DFT results

Rb2PdBi2 [Cmcm, orthorhombic]; r²SCAN; r2SCAN λep at 0.1 e⁻/atom doping: 0.41; Allen-Dynes logarithmic average frequency ωln for n-type doping of 0.1 carriers per atom, calculated with r2SCAN: 5.4 meV; anisotropic Tc at a doping of 0.1 electrons per atom (r2SCAN): 0.3 K; r2SCAN superconducting transition temperature at a doping of 0.1 electrons per atom: 0.2 K